DFT results

a free-standing (001) film of 6 cation layers cut from tetragonal (P42/nmc) ZrO2, indexed on a 3.6 × 3.6 × 5.2 Å cell, with 4 H2O taken up on each face per 26 Å² cell
functional: r2SCAN+rVV10
remark: this method missed its lab check; it may have no barrier to the lower form; only metastable
specific surface energy (mean of both faces, relative to the crystal and free H2O at 0 K): -0.92 J/m^2
average adsorption energy E_ads per H₂O molecule, referenced to the clean slab (negative if favourable): -1.034 eV